At the HSE06 ΔSCF on r2SCAN+rVV10 geometries level, a Si atom (in C3H9Si; bonded to 3 C, and to Si of the surface) of reacted SiMe3Cl (split into C3H9Si (on Si) and Cl (on Si)) on (2×2) adatom and rest-atom reconstruction of bare Si(111) (coverage = 0.65/nm2) (remark: its lab check passed, but had no case like this; the real surface's full reconstruction is left out; other products may be lower) shows a Si 2p3/2 core ionization energy (relative to the vacuum level of the surface with no adsorbate, calibrated using one experimental peak) of 104.60 eV and a ΔBE(Si 2p3/2) vs. the substrate peak of 0.50 eV.